With HSE06-D3(BJ) on r2SCAN+rVV10 geometries, we obtain for H2/graphene (one molecule, free-standing sheet, one C6 ring missing, 6 rim C replaced by N) (remark: r2SCAN+rVV10 missed its lab check on the few such cases measured; the molecule can also react with the sheet; partly strain, at r2SCAN+rVV10's lattice constant) an energy at the top of the permeation barrier, measured from the gas-phase level of 0.079 eV and a permeation barrier from the physisorbed state of 0.181 eV.

With RPBE-D3(0) on r2SCAN+rVV10 geometries, we obtain for one NO molecule on free-standing nanoporous monolayer h-BN (one six-atom ring removed, 6 rim atoms each terminated by one H) (remark: r2SCAN+rVV10 missed its lab check on the few such cases measured; bonds of the sheet break open; the molecule pulls one of the sheet's atoms from its place; one such state, which may not be the lowest) an energy relative to the free gas (dissociated and chemisorbed) of -1.26 eV.